We ran r2SCAN meta-GGA on Ca2C3 in Fdd2 and found that its volume is 15.1 A^3/atom.
We ran DFT (PBE) on CaPdSn2 in Cmcm and found that its total magnetic moment per atom is 0.00 μB/atom.